DFT results

substitutional Ag on the B site (Ag_B) in freestanding monolayer h-BN was studied in r²SCAN+rVV10 (remark: the carrier is lower when delocalised; the conduction band edge is a weakly bound state; such values missed their lab check), where its transition level below conduction band (+1/0) equals 5.88 eV.
Within DD-PBE0, one N atom replacing one O atom in a-InGaZnO<sub>4</sub> (at an O site originally bonded to Zn at 1.92 Å, Zn at 1.95 Å, In at 2.09 Å, Zn at 2.22 Å) (remark: a learned potential made the glass; not checked against measurements, and a related check on crystals missed; a single hole may be bound too weakly; one site in one model) is found to have a transition level below conduction band (+1/0) of 1.39 eV, a transition level below conduction band (0/-1) of 0.94 eV, a transition level above valence band (+1/0) of 2.12 eV and a transition level above valence band (0/-1) of 2.57 eV.
Within r²SCAN, F_O in amorphous In-Ga-Zn-O (In:Ga:Zn = 3:2:1) (at an O site originally bonded to Ga at 1.87 Å, Zn at 2.04 Å, Zn at 2.09 Å, In at 2.10 Å) (remark: a learned potential made the glass; not checked against measurements; one site in one model; in a larger cell the conduction band may take its electrons) is found to have a transition level below conduction band (+1/-1) of -1.13 eV.
an interstitial O<sub>2</sub> molecule in a-InGaZnO of composition In:Ga:Zn = 4:2:3 (at a site beside a void where it rests at charge 0 as a triplet O2 molecule, with O bonded to no metal, and O bonded to In at 2.59 Å) was studied in HSE06 (relaxed in HSE06) (remark: a learned potential made the glass; not checked against measurements, and a related check on crystals missed; one site in one model), where its transition level below conduction band (0/-2) equals 0.65 eV.